Q: What does GW (G₀W₀@PBE) give for wurtzite AlSb [P6_3mc, hexagonal]?
A: The computed band gap is 1.70 eV.
Measurements on AlSb (F-43m) find a band gap of 1.6 eV (300 K).

Q: What does PBE0 give for ordered Sn0.25Ge0.75Te [C2/m, monoclinic] (remark: doubtful: the k-points may have missed a band edge, or a crossing of bands)?
A: The computed band gap is 0.51 eV.

Q: What does PBE0@PBE give for ordered Ge0.5Si0.5O2 [F-43m, cubic]?
A: The computed band gap is 7.01 eV.

Q: What does WC give for FeNi2O4 [Fd-3m, cubic] ((001) biaxial strain, ε = +0.5%) (remark: doubtful)?
A: The computed band gap is 0.00 eV.

Task: estimate the r2SCAN result for In3PAsBi [Pm] (+0.8% biaxial strain in the (001) plane).
Answer: computed band gap 0.00 eV

Q: What does PBE give for BiCl2LaS2 [R3m, rhombohedral] (under 6 GPa pressure)?
A: The computed band gap is 2.32 eV.

Task: estimate the HSE06 result for 2H-CSi [P6_3mc, hexagonal].
Answer: computed band gap 3.32 eV
Experimentally, CSi (P63mc) has a band gap of 3.2 eV (2H).

Q: What does PBEsol give for ordered Nb0.5Ta0.5Si2 [F222, orthorhombic]?
A: The computed band gap is 0.00 eV.

Q: What does rSCAN give for Cr3NPt [Pm-3m, cubic] (ferromagnetic order)?
A: The computed band gap is 0.00 eV.

Q: What does HSE06 give for GeO4Ti [P-42_1m, tetragonal]?
A: The computed band gap is 3.13 eV.

Q: What does GW (G₀W₀@PBE) give for Al4As3Sb [R3m]?
A: The computed band gap is 1.42 eV.

Q: What does r2SCAN give for AsGa2N [P3m1, trigonal]?
A: The computed band gap is 0.00 eV.

Task: estimate the PBE+D3(BJ) result for Cu2GeTe4Zn [I-42m, tetragonal] ((100) biaxial strain, ε = +1%).
Answer: computed band gap 0.00 eV

Task: estimate the PBEsol result for Li3CuO3 [P42/mnm] (+3% biaxial strain in the (001) plane).
Answer: computed band gap 1.10 eV
When Li3CuO3 (phase not stated) is measured, the band gap is 0.88 eV (298 K, n-type).

Q: What does PBEsol give for Zr2Ga3Al3 [I-4m2] (+1.6% biaxial strain in the (001) plane, other dimensions held)?
A: The computed band gap is 0.00 eV.

Q: What does HSE06 give for Ag2BiNbO6 [R-3, rhombohedral] (under 2 GPa pressure) (remark: doubtful: the step to a band edge, which was taken from another method's bands, may not hold here)?
A: The computed band gap is 1.16 eV.